First-principles data

With hybrid DFT (HSE06), we obtain for O on As's site next to Si on Ga's site in zinc-blende GaAs (space group F-43m) (charge -1, spin 1/2, about Cs symmetry, nucleus: As with 4 Ga at 2.44 to 2.68 Å, 2.68 Å from the atom with the most spin, mean of 2 alike) (remark: this charge is never the stable one) a quadrupole coupling constant e²qQ/h of ⁷⁵As of -27.8 MHz, an asymmetry of the EFG tensor of 0.24, a net spin within the atom's Voronoi cell of 0.053 electrons, a s-orbital spin population in the atom's PAW sphere of 0.013 electrons, a p-orbital spin population in the atom's PAW sphere of 0.015 electrons and a Nd↑ − Nd↓ in the atom's PAW sphere of 0.002 electrons.